Computed values

Calculations on gaseous SiF(OMe) (name: fluoro(methoxo)silicon) with ωB97M-V//ωB97X-D3(BJ) yield a change in the cation's energy on relaxing from the neutral's geometry of -0.65 eV. With HSE06 + Boltzmann transport with a constant relaxation time, we obtain for monoclinic LaPt2Ge2 (No. 14) (crystal structure from r²SCAN, cell edges b, c, a in order of increasing length) (remark: the same calculation in r2SCAN missed its lab check on Hall coefficients for a constant mean free path; so anisotropic that a polycrystal's value can lie far from the mean) an ordinary weak-field Hall coefficient at 295 K (negative if electron-like) (averaged over directions) of 0.309 ×10⁻¹⁰ m³/C. With rev-vdW-DF2, we obtain for HCOOH* dissociation to COOH* + H* on O/Ru(0001) with 11.8 O atoms/nm² (slab cell with a surface area of 1.02 nm²) (remark: not checked against measurements) a reaction energy (each species adsorbed separately) of 0.34 eV. With r2SCAN+rVV10, we obtain for the band of the antisymmetric deformation of CH3 bonded to C (2 modes per cell) at the reacting site after the step N-H* + Si(nPr)Cl3 → N-Si(nPr)Cl2* + HCl on β-Si3N4(0001) with surface densities of 6.0 nm⁻² for NH2 and 6.0 nm⁻² for NH (1.5 nm² per periodic cell) (remark: not checked against measurements; the product may have lower forms) an infrared intensity (per cell, field normal to the surface) of 4.8 km/mol. Calculations on the reaction SiCl3CH3(g) → SiCl2CH3* + Cl* (dissociative adsorption) at two neighbouring top atoms (bare Si and bare Si) on otherwise hydrogen-covered 4H-SiC(0001) (in-plane supercell area 0.98 nm²) with r2SCAN+rVV10 (remark: this method missed its lab check on barriers; a spin crossing wasn't calculated; a structure isn't fully relaxed) yield an activation barrier (from the adsorbed state) of 0.22 eV and an overall barrier (largest rise from any state to a later one) of 0.22 eV. Calculations on an O atom (neighbours Zn at 1.95 Å (which has 3 O), Zn at 2.09 Å (3 O), In at 2.15 Å (5 O), In at 2.18 Å (5 O); 2.77 Å from the defect) at an O vacancy holding one H (charge -1; as H on metal; the missing O was bonded to 1 In and 3 Zn; nearest metals Zn at 1.7 Å, In at 2.0 Å, Zn at 2.3 Å, Zn at 3.1 Å and Zn at 3.2 Å) in amorphous InGaZnO4 with a low mass density of 4.75 g cm⁻³ with r2SCAN ΔSCF (remark: not checked against measurements; a learned potential made the glass; it may ionize in a larger cell; metals trap two of the electrons, and in HSE06 such forms are almost never as stable as charge +1; without the cell's charged background, about 0.2 eV higher per unit of positive charge) yield a core-level O 1s binding-energy shift (relative to its element's mean in the defect-free film) of 0.18 eV. With r2SCAN+rVV10, we obtain for a surface Ru atom (bonded to H, 6 Al and 4 Ru, and to 2 Si of the adsorbate; 0.2 Å above the adsorbate-free surface's top heavy atom) beside reacted trisilylamine (split into H4NSi3 (on Al and Ru) and 5 × H (on Ru)) on clean RuAl(110) slab (at a coverage of 1.00/nm²) (remark: other products may be lower) a bond length Ru-H of 1.78 Å, a shortest bond length Ru-Al of 2.55 Å, a longest bond length Ru-Al of 2.75 Å, a shortest bond length Ru-Ru of 2.95 Å, a longest bond length Ru-Ru of 3.18 Å and a shortest bond length Ru-Si (to the adsorbate) of 2.43 Å. Calculations on Si-terminated TaSi2(10-12) with one Ta atom 3.3 Å below the surface replaced by C (C moves off-site on relaxation) with rev-vdW-DF2 (remark: this method missed its lab check on pure metals; a host atom moved far off its site; reference state: a host atom moved far off its site; reference state: metastable, as the impurity lies lower away from the site) yield a segregation energy (from the like site 4.2 Å deep, negative if this site is favored) of -0.92 eV. With r2SCAN with HSE06 band edges, we obtain for a silver substitutional on germanium in zincblende Ge0.5Si0.5 (growth conditions chosen to minimise the dopant's formation energy, chemical potentials of 0 eV (Ag) and 0 eV (Ge) referenced to the elements) (remark: not checked against measurements) a formation energy with Fermi level at valence band top (charge 0) of 2.57 eV, a formation energy with Fermi level at valence band top (charge -1) of 3.16 eV, a formation energy with Fermi level at valence band top (charge -2) of 4.13 eV, a formation energy with Fermi level at valence band top (charge -3) of 5.72 eV and a formation energy with Fermi level in mid gap of 2.57 eV. Calculations on the reaction Ru(acac)2(CO)2 → Ru(acac)2(CO)* + CO* (with further changes of bonds; Ru(acac)2(CO)2 = bis(acetylacetonato)dicarbonylruthenium) on bare TiSi2(001) in the C54 phase (in-plane cell area 1.57 nm²) with rev-vdW-DF2//r2SCAN+rVV10 (remark: r2SCAN+rVV10 missed its lab check on barriers; a lower path may exist; the slab has a lower form) yield a transition-state energy (relative to the separated reactants) of -1.92 eV. Calculations on HCHO adsorption on Si(100)-2×1 with a single H on each atom of every dimer (molecularly adsorbed at 0.85 per nm²) with HSE06-D3//r2SCAN+rVV10 (remark: not checked against measurements; at best metastable, as a reacted form is lower in r2SCAN+rVV10) yield an adsorption energy (negative if bound) of -0.25 eV. Calculations on pseudomorphic Nb on Pd(111) (1 monolayer) with r2SCAN+rVV10 (remark: the slab's magnetism may be an artefact) yield a work function of 5.06 eV, a shortest distance from the first layer to substrate Pd of 2.75 Å, a Bader charge per atom of the first layer of 0.38 e, a magnitude of the top layer's Hirshfeld spin moment per atom of 0.18 μB and a top layer's d-band centre relative to the Fermi level of 0.81 eV.